{"compound": "Al3Pd2Ba2", "space_group": "C2/m, #12", "method": "r2SCAN", "optical reflectivity R at 450 nm [%]": 44, "optical reflectivity R at 550 nm [%]": 49, "optical reflectivity R at 633 nm [%]": 53, "optical reflectivity R at 650 nm [%]": 54}
{"compound": "calcium stannate", "space_group": "R-3, #148", "method": "r2SCAN shifted to the HSE06 gap", "static index of refraction (electronic only)": 1.85, "high-frequency dielectric constant": 3.42, "RI at 589 nm": 1.88, "long-wavelength birefringence": 0.038, "Δn(589 nm)": 0.041, "Abbe no.": 42}
{"compound": "CoFe3", "space_group": "Cmmm, #65", "method": "r2SCAN", "optical reflectivity R at 450 nm [%]": 52, "optical reflectivity R at 550 nm [%]": 54, "optical reflectivity R at 633 nm [%]": 57, "optical reflectivity R at 650 nm [%]": 58}
{"compound": "RhRuNi2", "space_group": "Cm, #8", "method": "r2SCAN", "Ni 3d PDOS per atom integrated over occupied states": 8.8, "occupied Ni 3d band center relative to the Fermi level [eV]": -1.98, "Ru 4d PDOS per atom integrated over occupied states": 7.2, "occupied Ru 4d band center relative to the Fermi level [eV]": -3.27, "Rh 4d PDOS per atom integrated over occupied states": 8.2, "occupied Rh 4d band center relative to the Fermi level [eV]": -3.39}
{"compound": "ZnAuPd14", "space_group": "Amm2, #38", "method": "r2SCAN", "net magnetic moment μ [Bohr magnetons per atom]": 0.26}
{"compound": "Na2ZrGe2O7", "space_group": "P-1", "method": "r2SCAN", "conduction-band effective mass [m_e]": 0.50}
{"compound": "AuAgZrHf", "space_group": "P4mm, #99", "method": "r2SCAN", "optical absorption per unit volume of a small spherical particle in water between 400 and 700 nm [μm²/μm³]": 11, "optical absorption per unit volume of a small spherical particle in water between 700 and 1350 nm [μm²/μm³]": 4.2}
{"compound": "Rb6I3Br2Cl", "space_group": "C2/m, #12", "method": "r2SCAN+rVV10", "average Bader charge of Rb [e]": 0.83, "average Bader charge of I [e]": -0.81, "average Bader charge of Br [e]": -0.84, "average Bader charge of Cl [e]": -0.87}
{"compound": "LaScRh2Ga2", "space_group": "P-3m1", "method": "r2SCAN", "unscreened Drude ħω_p [eV]": 3.35, "smallest principal value of unscreened ħω_p [eV]": 2.36, "lowest plasmon excitation energy [eV]": 13.53, "−ε′/ε″ (633 nm)": 0.17, "solar energy absorption of an opaque layer [%]": 45, "visible light transmission (VLT) through a 10 nm film [%]": 30}
{"compound": "OsOF3", "space_group": "P212121, #19", "method": "r2SCAN", "electron effective mass along the c axis [m_e]": 3.4, "electron effective mass along the a axis [m_e]": 13, "effective electron mass in the b direction [m_e]": 16}
{"compound": "Pt4Ag", "space_group": "I4/mmm", "method": "r2SCAN", "average Bader charge of Pt [e]": -0.06, "average Bader charge of Ag [e]": 0.24}
{"compound": "Ga9Mn2", "space_group": "P21/c, #14", "method": "r2SCAN", "nearest-neighbour Mn–Ga distance [angstrom]": 2.49}
{"compound": "ZrCaCl6", "space_group": "P-31c, #163", "method": "r2SCAN+rVV10", "electron density-of-states effective mass [m_e]": 11, "effective conduction band density of states (300 K) [cm⁻³]": 9.7e+20, "E_CB2 − E_CB1 [eV]": 0.00, "hole eff. mass [m_e]": 7.2, "mdh* [m_e]": 14, "valence band effective density of states Nv at 300 K [cm⁻³]": 1.3e+21}
{"compound": "NH4CaBr3", "space_group": "Pnma, #62", "method": "r2SCAN+rVV10 shifted to the HSE06 gap", "static index of refraction (electronic only)": 1.75, "high-frequency dielectric constant": 3.08, "RI at 589 nm": 1.78, "long-wavelength birefringence": 0.006, "Δn(589 nm)": 0.006, "Abbe no.": 36}
{"compound": "C17H11ClO2", "space_group": "P21, #4", "method": "HSE06", "calculated band-gap energy [eV]": 3.11}
{"compound": "CuLiP3O9", "space_group": "P212121, #19", "method": "r2SCAN+U", "energy above the ground-state hull [meV atom⁻¹]": 0.0, "density ρ [g/cm3]": 3.31}